DFT results

According to r²SCAN, S_{Te} (site 2 of 3) in PtPd2Te6 (P-3m1) (1 in 24) has a DOS within ~0.4 eV of E_F of 0.434 states/eV per atom.
According to GGA-PBEsol, Zr_{La} in MgLaSi2 (I4_1/amd) (1 in 8) has a DOS within ~0.4 eV of E_F of 0.310 states/eV per atom.